| crystal | space group | case | theory | result |
|---|---|---|---|---|
| In2 S3 Te1 Zn1 | P2/m | - | a photodiode's simulation (drift-diffusion, with HSE06's gap and carriers and r2SCAN+rVV10's spectrum) | bandwidth × quantum efficiency 0.00 GHz; quantum efficiency at a wavelength of 980 nm 0.00 % |
| In1 S6 Sb3 | R3m | - | HSE06+D3 | atomic volume 22.6 Å^3/atom |
| C1 Hf3 Sn1 | Cmcm | - | r2SCAN | ρ_el-ph (T = 300 K, lowest-resistivity direction) 16.32 μΩ·cm |
| Ti4Ni4Si7 | I4/mmm | - | r2SCAN | compression modulus 184 GPa |
| Mg3 Ni1 O4 | I4/mmm | - | r2SCAN+U | compression modulus 175 GPa |
| Mg2 O5 Te1 | C2/c | - | HSE06 | net spin moment 0.00 μ_B/atom |
| Cd1 Hg2 S3 | Cc | temperature: 300 | Boltzmann equation in the hybrid HSE06 | HSE06-BTE ⟨κ_l⟩ at 300 K 1.18 W/m·K; lattice thermal conductivity along the least conductive direction at 300 K (BTE, HSE06) 1.08 W/m·K; max/min LTC anisotropy at 300 K (DFT-HSE06 + BTE) 1.16; mode-averaged relative phonon linewidth ⟨Γ/ω⟩ (HSE06 + BTE, 300 K) 4.19 % |
| Ge3 Y1 | Cmcm | (111) facet | PBEsol | E_vac − E_F 3.73 eV |